First-principles data

At the r2SCAN+rVV10 level, BiZn₃O₃F₅ (P2₁/m) shows a net magnetic moment μ of 0.00 μB/atom.

At the r2SCAN+rVV10 level, Cd₃I₅ (C2/m) shows a net magnetic moment μ of 0.00 μB/atom.

At the r²SCAN level, Ag3Al2V3O12 (Ia-3d) shows a net magnetic moment μ of 0.00 μB/atom.

At the r²SCAN level, LuPt5Si (P4/mmm) shows a net magnetic moment μ of 0.00 μB/atom.

According to r²SCAN, delafossite LaCuO₂ (R3̄m) has a net magnetic moment μ of 0.00 μB/atom.

At the r²SCAN level, TiTaVIr3Ge2Bi (Cm) shows a net magnetic moment μ of 0.00 μB/atom.

According to r²SCAN, W₃B₂C₂ (P6̄m2) has a net magnetic moment μ of 0.00 μB/atom.

At the HSE06 level, RbGaPo2 (C2/c) shows a net magnetic moment μ of 0.00 μB/atom.